Compound	Symmetry	Functional	Result
CsH3P2O6	P-1	r2SCAN	EFG Vzz (Cs) 1.25 ×10²¹ V/m²; EFG asymmetry (Cs) 0.89; modulus of the cesium nuclear quadrupole coupling e²Qq/h 0.103 MHz; highest nuclear quadrupole resonance frequency of cesium 0.020 MHz
Fe5Ni6Rh	Cmmm	r2SCAN	EFG Vzz (Rh) 2.05 ×10²¹ V/m²; EFG asymmetry (Rh) 0.62
Ti4Ir2O	Fd-3m	r2SCAN	EFG Vzz (O) 0.82 ×10²¹ V/m²; EFG asymmetry (O) 0.00; modulus of the oxygen nuclear quadrupole coupling e²Qq/h 0.506 MHz; highest nuclear quadrupole resonance frequency of oxygen 0.152 MHz
AgTiTeO6	C2/c	r2SCAN	EFG Vzz (Ag) -10.9 ×10²¹ V/m²; EFG asymmetry (Ag) 0.31; EFG Vzz (Ti) -5.42 ×10²¹ V/m²; EFG asymmetry (Ti) 0.85; modulus of the titanium nuclear quadrupole coupling e²Qq/h 32.4 MHz; highest nuclear quadrupole resonance frequency of titanium 6.41 MHz
MnNi4Au	F-43m	r2SCAN	EFG Vzz (Mn) 0.00 ×10²¹ V/m²; EFG Vzz (Ni) 1.66 ×10²¹ V/m²; EFG asymmetry (Ni) 0.00; modulus of the nickel nuclear quadrupole coupling e²Qq/h 6.51 MHz; highest nuclear quadrupole resonance frequency of nickel 3.25 MHz; EFG Vzz (Au) 0.00 ×10²¹ V/m²
Sc4Rh2PtGa	R-3m	r2SCAN	EFG Vzz (Rh) -0.75 ×10²¹ V/m²; EFG asymmetry (Rh) 0.00; EFG Vzz (Ga) 0.41 ×10²¹ V/m²; EFG asymmetry (Ga) 0.00; modulus of the gallium nuclear quadrupole coupling e²Qq/h 1.70 MHz; highest nuclear quadrupole resonance frequency of gallium 0.848 MHz
AgZnSn	I4/mmm	r2SCAN	EFG Vzz (Sn) 4.37 ×10²¹ V/m²; EFG asymmetry (Sn) 0.00
Ca2LaCu2GaO7	Ima2	r2SCAN+U	EFG Vzz (Ca) 1.07 ×10²¹ V/m²; EFG asymmetry (Ca) 0.65; modulus of the calcium nuclear quadrupole coupling e²Qq/h 1.05 MHz; highest nuclear quadrupole resonance frequency of calcium 0.216 MHz; EFG Vzz (La) -13.2 ×10²¹ V/m²; EFG asymmetry (La) 0.16